Within GGA-PBEsol, Cd₃HgS₃Se (#160) (remark: without LO-TO splitting) is found to have a top zone-centre optical mode of 275 1/cm.
Within r2SCAN+D3(BJ), NaScBi2O6 (R3) (+3% biaxial strain in the (0001) plane) (remark: without LO-TO splitting) is found to have a top zone-centre optical mode of 542 1/cm.
Sr4Ta2O9 (P63/m) (on the lattice of Ca4Ta2O9) was studied in HSE (remark: without LO-TO splitting), where its top zone-centre optical mode equals 909 1/cm.
V₆Zn₂C (#139) was studied in PET-OMat-S (machine-learned potential) (remark: without LO-TO splitting), where its top zone-centre optical mode equals 714 1/cm.
trirutile zinc tantalate was studied in MACE-MPA-0 (machine-learned potential) (remark: without LO-TO splitting), where its top zone-centre optical mode equals 854 1/cm.
HfGeS₄ (#88) was studied in SevenNet-l3i5 (machine-learned potential) (remark: without LO-TO splitting), where its top zone-centre optical mode equals 361 1/cm.
Within GGA-PBEsol, Y₃CuPbS₇ (#173) (remark: without LO-TO splitting) is found to have a top zone-centre optical mode of 348 1/cm.
yttrium oxyorthogermanate (#36) (+1% biaxial strain parallel to (001)) was studied in r²SCAN (remark: without LO-TO splitting), where its top zone-centre optical mode equals 827 1/cm.